1. indium aluminum arsenide (InAl2As3) (space group Imm2), at the lattice parameters of InAl2P3: DFT-PBEsol average nearest-neighbour interatomic distance 2.393 Å, mean As-site bond distance (CN = 4) 2.427 Å
2. Ga4PAs2Sb (space group I-42m), on the lattice of In4PAs2Sb: PET-OMAD-S (machine-learned potential) lowest optical-branch frequency at the BZ center (negative for an imaginary mode) 79.67 cm^-1
3. silver lead nitride (AgPbN) (space group P63mc): SCAN (remark: doubtful) average DOS within approximately ±0.2 eV of the Fermi level 0.073 states/eV per atom
4. Mg7Li intermetallic (space group P-6m2), biaxially strained by -1% in the (0001) plane: DFT-PBEsol average DOS within approximately ±0.2 eV of the Fermi level 0.389 states/eV per atom, strain energy E_s 1.501 meV/atom, avg. in-plane stress (+ = tension) -0.842 GPa
5. Li2MgTl intermetallic (space group Fm-3m): DFT (LDA) (remark: doubtful: it includes the strain energy of another functional's geometry) formation enthalpy -0.27 eV atom⁻¹
6. Ca2Cd6SiGe (space group P4mm): DFT-PBEsol lattice parameter along the a axis 6.185 Å, c 6.008 Å, ρ 6.180 g/cm3, average nearest-neighbour interatomic distance 2.767 Å, shortest Ge nearest-neighbour distance 2.584 Å, maximum first-shell bond length around germanium 2.760 Å
7. BGaAlP3 (space group Imm2): DFT-PBE m_e* 0.36 mₑ
8. Pb3SSe2 (space group C2/m), biaxially strained by +1.2% in the (001) plane: SevenNet-0 (machine-learned potential) strain energy E_s 1.306 meV/atom, avg. in-plane stress (+ = tension) 0.595 GPa
9. L10 PdNi: DFT-PBEsol bulk modulus B 209 GPa
10. cesium rubidium cobalt oxide (Cs2RbCoO3) (space group P213): DFT-r2SCAN net spin moment 0.57 μB per atom
11. vacancy-ordered double perovskite Cs2HfI6, biaxially strained by +3% in the (110) plane: PBE0@PBE calculated smallest valence-to-conduction band gap at the same k-point 3.967 eV
12. TiNbAl4 intermetallic (space group F222): DFT-PBE average DOS within approximately ±0.2 eV of the Fermi level 1.039 states/eV per atom, DOS spin polarization near E_F 11.32 %, maximum site-projected spin moment 0.268 μ_B